DFT results

crystal, symmetry, method, result
Co6Mn3Ge2P, P-3m1, r2SCAN meta-GGA, shear modulus μ 102 GPa; E 266 GPa
ZnAg2Sb, P4/nmm, r2SCAN+rVV10, net spin moment 0.00 Bohr magnetons per atom
LaCmAu2, Pnma, r2SCAN meta-GGA, volume per atom 26.4 A^3/atom
Cu2Ba2Se3, R-3m, r2SCAN meta-GGA, net spin moment 0.00 Bohr magnetons per atom